{"compound": "SrTiTeO6", "space_group": "P312", "method": "r2SCAN shifted to the HSE06 gap", "RI at 589 nm (polarization ⊥ c)": 1.99, "n (E ∥ c, λ = 589 nm)": 1.86}
{"compound": "NaBa2Cu3O6", "space_group": "Fmmm", "method": "r2SCAN shifted to the HSE06 gap", "real part of the refractive index for E ∥ a at 589 nm": 2.22, "refractive index n along [010] at λ = 589 nm": 2.48, "n (E ∥ c, λ = 589 nm)": 2.39}
{"compound": "orthorhombic ZnCaF4", "space_group": "Cmc2_1", "method": "r2SCAN shifted to the HSE06 gap", "real part of the refractive index for E ∥ a at 589 nm": 1.49, "refractive index n along [010] at λ = 589 nm": 1.47, "n (E ∥ c, λ = 589 nm)": 1.48, "experimental value": "ZnCaF4 (I41/a): refractive index 1.465 (at 589 nm, in the basal plane), refractive index 1.455 (at 589 nm, along c)"}
{"compound": "monoclinic NpTlSe2Cl", "space_group": "P2_1/m", "method": "r2SCAN+rVV10 shifted to the HSE06 gap", "principal index of refraction at λ = 589 nm with vibration direction 4° from c": 2.45, "refractive index at 589 nm nearly normal to the bc plane": 2.83, "refractive index n along [010] at λ = 589 nm": 3.05}